We ran N12 on C1 Ge2 Si6 Sn3 [C2, no. 5] (remark: doubtful: it includes the strain energy of another functional's geometry) and found that its alloy formation enthalpy from the C2 parent compounds Si$_6$CGe$_5$ and Si$_6$CSn$_5$ is 52.82 meV atom⁻¹.